DFT results

Task: estimate the WC result for Mg3SnSTe3 [Cm] (remark: doubtful: the gap is so narrow that the bands may be inverted).
Answer: hole effective mass (harmonic mean over directions) 0.356 mₑ

Task: estimate the N12-SX result for AsCuOTh [P4/nmm].
Answer: computed VBM–CBM gap 0.0 eV

Q: What does OFR2 give for CCr$_{2}$LaLuSi$_{2}$ [Cmcm] (remark: doubtful: it includes the strain energy of another functional's geometry)?
A: The mixing enthalpy with respect to I4/mmm La$_{2}$Cr$_{2}$CSi$_{2}$ and I4/mmm Lu$_{2}$Cr$_{2}$CSi$_{2}$ is 27.36 meV per atom.

Task: estimate the DFT (PBEsol) result for carbon at the nitrogen position in Hf$_{3}$ZrN (hafnium zirconium nitride) [Pm$\bar{3}$m] (1-in-8 replacement).
Answer: DOS within ~0.4 eV of E$_{F}$ 0.859 states/eV per atom